{"compound": "tetragonal Ga3NaK", "space_group": "I4/mmm", "method": "vdW-DF-cx", "atomic volume [Å³/atom]": 26.0}